Calculated properties

Formula & Symmetry & Functional & Result \\
\hline
CoS2O6F2 & P-3 & rVV10 & modulus of rigidity (Hill average) 16.63 GPa; Hill Young's modulus EH 40.42 GPa; single-crystal elastic constant C11 56.65 GPa; single-crystal elastic constant C12 9.44 GPa; single-crystal elastic constant C13 14.96 GPa; single-crystal elastic constant C33 28.74 GPa \\
RaSr3S4 & Cmmm & LDA+SOC & modulus of rigidity (Hill average) 32.06 GPa; Hill Young's modulus EH 80.43 GPa; ν (Hill average) 0.255 \\
LaPd2Ga & R-3m & SevenNet-l3i5 (machine-learned potential) & modulus of rigidity (Hill average) 20.97 GPa; Hill Young's modulus EH 58.59 GPa; single-crystal elastic constant C11 138.4 GPa; single-crystal elastic constant C12 92.68 GPa; single-crystal elastic constant C13 74.43 GPa; single-crystal elastic constant C33 108.8 GPa \\
Ra2TeH2 & I4/mmm & PBEsol & modulus of rigidity (Hill average) 16.65 GPa; Hill Young's modulus EH 42.45 GPa; single-crystal elastic constant C11 64.84 GPa; single-crystal elastic constant C12 15.76 GPa; single-crystal elastic constant C13 20.87 GPa; single-crystal elastic constant C33 41.64 GPa \\
Ca2AgIn & Fm-3m & MACE-MPA-0 (machine-learned potential) & modulus of rigidity (Hill average) 16.16 GPa; Hill Young's modulus EH 41.30 GPa; single-crystal elastic constant C11 42.72 GPa; single-crystal elastic constant C12 25.03 GPa; single-crystal elastic constant C44 24.18 GPa; ν (Hill average) 0.277 \\
LiScI4 & C2/m & PET-MAD-S 1.6+D3(BJ) (machine-learned potential) & modulus of rigidity (Hill average) 9.59 GPa; Hill Young's modulus EH 23.71 GPa; ν (Hill average) 0.236 \\
TiAg3Zn12 & P4/mmm & PET-OMAD-S (machine-learned potential) & modulus of rigidity (Hill average) 44.76 GPa; Hill Young's modulus EH 116.8 GPa; single-crystal elastic constant C11 173.7 GPa; single-crystal elastic constant C12 38.95 GPa; single-crystal elastic constant C13 81.78 GPa; single-crystal elastic constant C33 148.6 GPa \\
ordered Sr3.5Ca0.5NiS6 & R32 & PET-OMat-S (machine-learned potential) & modulus of rigidity (Hill average) 25.19 GPa; Hill Young's modulus EH 64.17 GPa; ω_max(Γ) of the simulation cell 285.2 cm^-1; E_mix (ref. Ca4NiS6 and Sr4NiS6, both R-3c) -8.780 meV per atom; ν (Hill average) 0.274; polycrystalline P-wave velocity 4.670 km s⁻¹ \\
Ti3Cr2N5 & Immm & PET-OMat-S (machine-learned potential) & modulus of rigidity (Hill average) 136.7 GPa; Hill Young's modulus EH 343.7 GPa; ν (Hill average) 0.257; polycrystalline P-wave velocity 8.580 km s⁻¹; vt (polycrystal) 4.905 km s⁻¹; Debye temperature derived from elastic moduli 772.1 K \\
WSi4C5 & R3m & PET-MAD-S 1.6 (machine-learned potential) & modulus of rigidity (Hill average) 144.4 GPa; Hill Young's modulus EH 355.2 GPa; single-crystal elastic constant C11 429.4 GPa; single-crystal elastic constant C12 119.2 GPa; single-crystal elastic constant C13 95.31 GPa; single-crystal elastic constant C33 495.3 GPa \\
Cd3MgZn2Se5Te & Cm & PET-MAD-S 1.6+D3(BJ) (machine-learned potential) & modulus of rigidity (Hill average) 18.70 GPa; Hill Young's modulus EH 50.04 GPa; ω_max(Γ) of the simulation cell 294.0 cm^-1; E_mix (ref. Cd3Zn3Se5Te and Cd3Mg3Se5Te, both Cm) -7.138 meV per atom; ν (Hill average) 0.338; polycrystalline P-wave velocity 3.820 km s⁻¹ \\
Cs2RbIn9 & I-4m2 & PET-MAD-S 1.6 (machine-learned potential) & modulus of rigidity (Hill average) 14.01 GPa; Hill Young's modulus EH 35.52 GPa; single-crystal elastic constant C11 46.60 GPa; single-crystal elastic constant C12 12.91 GPa; single-crystal elastic constant C13 14.78 GPa; single-crystal elastic constant C33 51.30 GPa \\
Ca3Sn2PbHg3O6Cl6 & Cm & MACE-MPA-0 (machine-learned potential) & modulus of rigidity (Hill average) 15.70 GPa; Hill Young's modulus EH 41.54 GPa; ω_max(Γ) of the simulation cell 547.7 cm^-1; E_mix (ref. CaPbHgO2Cl2 and CaSnHgO2Cl2, both Cm) -3.381 meV per atom; ν (Hill average) 0.323; polycrystalline P-wave velocity 3.308 km s⁻¹ \\
ScAuAgGa & F-43m & PET-OMAD-S (machine-learned potential) & modulus of rigidity (Hill average) 15.74 GPa; Hill Young's modulus EH 45.00 GPa; single-crystal elastic constant C11 108.7 GPa; single-crystal elastic constant C12 103.9 GPa; single-crystal elastic constant C44 41.69 GPa; ν (Hill average) 0.429 \\
Hg6Zn5CdSe4Te8 & Fmm2 & PET-MAD-S 1.6 (machine-learned potential) & modulus of rigidity (Hill average) 17.38 GPa; Hill Young's modulus EH 46.29 GPa; ω_max(Γ) of the simulation cell 195.6 cm^-1; E_mix (ref. Hg3Zn3Se2Te4 and Hg3Cd3Se2Te4, both Pmm2) 2.850 meV per atom; ν (Hill average) 0.331; polycrystalline P-wave velocity 3.181 km s⁻¹ \\
Y3NiIn5 & P-62m & PET-OMat-S (machine-learned potential) & modulus of rigidity (Hill average) 36.46 GPa; Hill Young's modulus EH 91.84 GPa; single-crystal elastic constant C11 103.1 GPa; single-crystal elastic constant C12 43.06 GPa; single-crystal elastic constant C13 46.49 GPa; single-crystal elastic constant C33 95.15 GPa \\
TeSO4 & Ima2 & MACE-MPA-0 (machine-learned potential) & modulus of rigidity (Hill average) 17.71 GPa; Hill Young's modulus EH 45.18 GPa; ν (Hill average) 0.276; polycrystalline P-wave velocity 3.843 km s⁻¹; vt (polycrystal) 2.138 km s⁻¹; Debye temperature derived from elastic moduli 281.4 K \\
Cs2CdPb & Cmcm & PBEsol & modulus of rigidity (Hill average) 4.74 GPa; Hill Young's modulus EH 12.43 GPa; ν (Hill average) 0.311 \\
CaAg2GeS4 & I222 & PET-OMAD-S (machine-learned potential) & modulus of rigidity (Hill average) 14.09 GPa; Hill Young's modulus EH 38.43 GPa; ν (Hill average) 0.363; polycrystalline P-wave velocity 3.812 km s⁻¹; vt (polycrystal) 1.765 km s⁻¹; Debye temperature derived from elastic moduli 214.7 K \\
Mg3La4Ge & P4/mmm & PET-MAD-S 1.6 (machine-learned potential) & modulus of rigidity (Hill average) 18.85 GPa; Hill Young's modulus EH 49.05 GPa; single-crystal elastic constant C11 61.78 GPa; single-crystal elastic constant C12 39.92 GPa; single-crystal elastic constant C13 29.34 GPa; single-crystal elastic constant C33 53.22 GPa \\
Hf2ZnC & P63/mmc & PET-MAD-S 1.6 (machine-learned potential) & modulus of rigidity (Hill average) 77.63 GPa; Hill Young's modulus EH 192.0 GPa; single-crystal elastic constant C11 273.3 GPa; single-crystal elastic constant C12 64.59 GPa; single-crystal elastic constant C13 59.60 GPa; single-crystal elastic constant C33 193.4 GPa \\
B7N5P2 & R3m & MACE-MPA-0 (machine-learned potential) & modulus of rigidity (Hill average) 172.3 GPa; Hill Young's modulus EH 434.2 GPa; single-crystal elastic constant C11 495.8 GPa; single-crystal elastic constant C12 164.9 GPa; single-crystal elastic constant C13 193.8 GPa; single-crystal elastic constant C33 645.2 GPa \\
RuPtAl4 & R-3m & PET-OMAD-S (machine-learned potential) & modulus of rigidity (Hill average) 47.31 GPa; Hill Young's modulus EH 125.8 GPa; single-crystal elastic constant C11 185.1 GPa; single-crystal elastic constant C12 93.93 GPa; single-crystal elastic constant C13 91.63 GPa; single-crystal elastic constant C33 186.4 GPa \\
CuAgAs2O4 & P1 & MACE-MPA-0 (machine-learned potential) & modulus of rigidity (Hill average) 13.99 GPa; Hill Young's modulus EH 36.05 GPa; ω_max(Γ) of the simulation cell 700.7 cm^-1; E_mix (ref. CuAsO2 and AgAsO2, both C2) 31.25 meV per atom; ν (Hill average) 0.288; polycrystalline P-wave velocity 3.156 km s⁻¹ \\